reaction ZrI₂* + H* → ZrI* + HI* on Al-terminated D023-ZrAl₃(110) by optB88-vdW//rev-vdW-DF2 (remark: this method puts whole depositions too far uphill) => reaction energy (each species adsorbed separately) 1.99 eV